Calculations on Ga2AlN3 (Cc) (-2% equibiaxial strain in (001)) with PET-MAD-S 1.6 (machine-learned potential) yield a volume of 10.7 Å³ per atom. With EAM (force field), we obtain for Fe9Pt2Pd (P4/mmm) a volume of 12.2 Å³ per atom. With r2SCAN+rVV10, we obtain for WMoS2Se2 (P3m1) (-1% equibiaxial strain in (0001)) an energy relative to the unstrained cell of 3.257 meV/atom and a mean in-plane stress, positive in tension of -2.741 GPa. With revTPSS, we obtain for ordered GaTe0.5S0.5 (R-3m) (-1% equibiaxial strain in (10-10)) a density of states within about 0.2 eV of the Fermi level of 0.374 states/eV per atom and a mean Fermi velocity of 8.622 10⁵ m/s. With r2SCAN, we obtain for NaGaTe2 (I-42d) a mean electron effective mass of 0.24 electron masses. With SCAN, we obtain for spinel LiV2O4 (-4.5% uniaxial strain parallel to [001]) a density of states within about 0.4 eV of the Fermi level of 0.300 states/eV per atom, a spin polarisation near the Fermi level of 91.70 % and a largest spin moment on one atom of 1.406 μB. With PBE, we obtain for NaCoO2 (Pmmn) a volume of 10.7 Å³ per atom. With LDA, we obtain for Y2Sc4InN7 (Cm) (-1.5% uniaxial strain parallel to [100]) a calculated smallest direct gap of 0.905 eV. With PBE, we obtain for Zr3Mn2Si3 (Amm2) a lattice constant a of 5.584 Å, a lattice constant b of 12.97 Å and a lattice constant c of 7.747 Å. Calculations on face-centered cubic Mo with EAM (force field) (remark: doubtful: the cell is unstable against strain in DFT) yield a shear modulus (Hill average) of 53.40 GPa, a Young's modulus (Hill average) of 141.4 GPa, an elastic constant C11 of 174.8 GPa, an elastic constant C12 of 113.8 GPa, an elastic constant C44 of 77.71 GPa and a Poisson's ratio (Hill average) of 0.324. When Mo (Im-3m) is measured, the Poisson's ratio is 0.31 (polycrystal, arc-cast). When Mo (bcc, Im-3m) is measured, the shear modulus is 125 GPa (polycrystal) and the Young's modulus is 329 GPa. Calculations on tetragonal perovskite BaTiO3 (+0.5% uniaxial strain parallel to [001]) with PBE yield a lattice constant a of 3.987 Å, a lattice constant c of 4.202 Å, a density of 5.797 g/cm³, a mean distance to the nearest neighbour of 2.090 Å, a shortest distance from O to its first shell of neighbours of 1.820 Å and a longest distance from O to its first shell of neighbours of 2.004 Å. In the lab, unstrained BaTiO3 (P4mm) shows a density of 6.017 g/cm³. In the lab, unstrained BaTiO3 (tetragonal, P4mm) shows a = 3.995, c = 4.034 Å (298 K). With vdW-DF2, we obtain for ordered Sc0.5Al0.5N (P3m1) (uniaxial ε_[11-20] = +3.6%, ε⊥ = 0) an energy relative to the unstrained cell of 11.88 meV/atom and a uniaxial stress, positive in tension of 7.737 GPa. With MACE-MPA-0 (machine-learned potential), we obtain for Cu2CdSnO4 (C2/m) (-0.75% equibiaxial strain in (001)) a volume of 14.6 Å³ per atom. With r2SCAN, we obtain for Zr2SiGeO8 (Cm) (remark: doubtful) a mean electron effective mass of 1.28 electron masses. With PBE, we obtain for ScCu2GaO4 (P2/m) (cell parameters taken from ScCu2InO4) (remark: doubtful) a mean electronic relative permittivity of 5.996. Calculations on BeZnSeTe (P3m1) with PET-OMat-S (machine-learned potential) yield a shear modulus (Hill average) of 31.48 GPa, a Young's modulus (Hill average) of 79.35 GPa, an elastic constant C11 of 99.54 GPa, an elastic constant C12 of 36.52 GPa, an elastic constant C13 of 25.35 GPa and an elastic constant C33 of 123.9 GPa.